Simulation summary

## AgZnVO$_4$ (space group No. 82), $\mathrm{Co_{Zn}}$ center
r²SCAN with HSE06 band edges results
remark: further charges may be stable
no. of unpaired e⁻ (charge +2): 5
no. of unpaired e⁻ (charge +1): 4
no. of unpaired e⁻ (charge 0): 3

## molybdic oxide (space group No. 33), $\mathrm{Cu_{i}}$ center
HSE results
remark: further charges may be stable
triple donor level (2+/3+) above E$_v$: 0.97 eV
triple donor level (2+/3+) below E$_c$: 2.11 eV
double donor level (1+/2+) above E$_v$: 2.67 eV
double donor level (1+/2+) below E$_c$: 0.40 eV

## Ge3SiO8 (space group P3221), interstitial O
HSE results
double donor level (1+/2+) above E$_v$: 1.56 eV
double donor level (1+/2+) below E$_c$: 4.38 eV
donor level (0/1+) above E$_v$: 1.70 eV
donor level (0/1+) below E$_c$: 4.24 eV
acceptor level (1-/0) above E$_v$: 3.62 eV
acceptor level (1-/0) below E$_c$: 2.32 eV

## BaYAgSe$_3$ (space group No. 63), $\mathrm{Ag_{Ba}}$ center
DD-RSH-CAM results
acceptor level (1-/0) above E$_v$: 0.03 eV
acceptor level (1-/0) below E$_c$: 2.36 eV

## (110)-oriented cubic zinc telluride surface, ZnTe termination above ZnTe
r²SCAN+rVV10 results
mean of the two principal surface stresses (tension positive): 0.3 N/m

## Cr$_2$(PO$_4$)(P$_2$O$_7$) (space group No. 15), $\mathrm{V_{O}}^{0}$ center, site 8f at 0.09 0.15 0.21, O-rich
r²SCAN+U results
E$_f$: 2.11 eV

## moganite (SiO2) (space group C2/c), As on Si's site, site 8f at 0.17 0.25 0.15
r²SCAN with HSE06 band edges results
zero-phonon line for hole capture in charge state 0: 4.23 eV
reorganization energy for hole capture by the q = 0 defect: 2.36 eV
average phonon energy for hole capture in charge state 0: 63 meV
Huang–Rhys factor (lower bound) for hole capture in the 0 charge state: 37.4
classical activation energy for non-radiative capture of a hole by the defect with charge 0: 0.37 eV
free-to-bound emission peak (radiative hole capture, initial q = 0): 1.87 eV

## BaSi(PO$_4$)$_2$ (space group No. 12), small hole polaron
r²SCAN results
polaron binding energy: 0.62 eV
energy level above the valence band maximum: 2.31 eV
energy cost of the lattice distortion: 1.69 eV
hopping barrier: 0.12 eV